First-principles data

When gaseous Al2Me6 (name: trimethylaluminium dimer) is calculated with binary-encounter-Bethe (BEB) theory on Hartree-Fock orbitals with an ωB97M-V threshold (remark: not checked against measurements), the ionization rate constant Kiz for Maxwellian electrons at Te = 2 eV is 5.4e-16 m³/s, the ionization rate constant Kiz for Maxwellian electrons at Te = 3 eV is 4.6e-15 m³/s, the ionization rate constant Kiz for Maxwellian electrons at Te = 5 eV is 3.1e-14 m³/s and the ionization rate constant Kiz for Maxwellian electrons at Te = 10 eV is 1.7e-13 m³/s. When gaseous CuCl (name: copper monochloride) is calculated with binary-encounter-Bethe (BEB) theory on Hartree-Fock orbitals with an ωB97M-V threshold (remark: not checked against measurements; Hartree-Fock's electronic state may differ from DFT's), the ionization rate constant Kiz for Maxwellian electrons at Te = 2 eV is 2.5e-16 m³/s, the ionization rate constant Kiz for Maxwellian electrons at Te = 3 eV is 1.8e-15 m³/s, the ionization rate constant Kiz for Maxwellian electrons at Te = 5 eV is 1.1e-14 m³/s and the ionization rate constant Kiz for Maxwellian electrons at Te = 10 eV is 5e-14 m³/s.